Computed values

According to optB88-vdW//rev-vdW-DF2, cyclo[CH2CH2CH2CH2CH2CH2] adsorbed on Mo/N-terminated β-Mo2N(001) (remark: the same calculation in rev-vdW-DF2 missed its lab check on binding energies) has a harmonic free energy of adsorption at 10 Pa (200 °C) of 0.30 eV, a harmonic free energy of adsorption at 10 Pa (300 °C) of 0.53 eV and a harmonic free energy of adsorption at 10 Pa (400 °C) of 0.75 eV.